## initially bare rutile TiO2(110), after adsorbing 0.9 HCl per nm², 1.15 nm² cell
r2SCAN+rVV10 results
remark: from a provisional projection; sensitive to the slab's thickness
average O-Ti back-bond ICOHP before surface modification (bonds that stay intact, surface O that receives 1 added H): -6.06 eV
average O-Ti back-bond ICOHP after surface modification (unbroken bonds, surface O with 1 added H): -3.63 eV